DFT results

crystal & space group & theory & bulk modulus K [GPa] \\
\hline
CHf$_{2}$N$_{3}$Nb$_{2}$ & Cmmm, orthorhombic & DFT (PBEsol) & 287 \\
MoIn4 & Im-3m & MACE-MPA-0 (machine-learned potential) & 73 \\
NbRu$_{5}$ & P$\bar{6}$2m, hexagonal & DFT (PBEsol) & 307 \\
K$_{2}$Li$_{2}$Te$_{4}$Ti & C222, orthorhombic & DFT (PBEsol) & 15 \\
Cu$_{4}$InSn & F$\bar{4}$3m, cubic & HSEsol & 110 \\
BeMg$_{3}$Se$_{4}$ & P$\bar{4}$3m, cubic & SOGGA & 55 \\
AgSnY & F$\bar{4}$3m, cubic & PET-OMat-S (machine-learned potential) & 68 \\
Ba$_{3}$STe$_{2}$ & P$\bar{3}$m1, trigonal & DFT (PBEsol) & 36 \\